In2CoZr6 (space group P-62m) was studied in r2SCAN, where its magnetic moment equals 0.18 μ_B/atom.
Within r2SCAN, Cd5Li4As5 (space group R3m) is found to have a volume per atom of 21.7 Å³ per atom.
Hg2K (space group P6/mmm) was studied in r²SCAN+rVV10, where its calculated density equals 8.48 g cm⁻³, its atomisation energy per atom equals 1.07 eV/atom and its electronic density of states at the Fermi level N(EF) equals 0.46 per eV per atom. As measured, Hg2K (α, Hg2K type, orthorhombic, Imma) has a density of 7.95 g/cm³.
Within r2SCAN, Ca4SbAsO (space group I4mm) is found to have a calculated density of 3.64 g cm⁻³, an energy above the convex hull of competing phases of 1 meV per atom and an atomisation energy per atom of 4.28 eV/atom.